First-principles data

orthorhombic CuTi2Zr (Immm, no. 71); r2SCAN meta-GGA; ⟨V_Bader⟩(Zr): 17.8 Å³; ⟨V_Bader⟩(Ti): 16.0 Å³; ⟨V_Bader⟩(Cu): 19.7 Å³
tetragonal GaScZn2 (P4/mmm, no. 123); r2SCAN meta-GGA; mean atomic volume: 16.4 Å³ per atom
Ba3TaN3Cl2 (P63cm); r2SCAN meta-GGA; hull distance: 0.0 meV/atom; cohesive energy per atom: 5.33 eV atom⁻¹; ρ_calc: 5.57 g/cm^3; energy of formation including the spin-orbit interaction: -1.877 eV atom⁻¹
K3GdTe2O9 (P63/mmc); r2SCAN meta-GGA; valence band edge splitting ΔEv between spin channels: 0.00 eV; opposite-spin conduction band edge above the CBM: 0.11 eV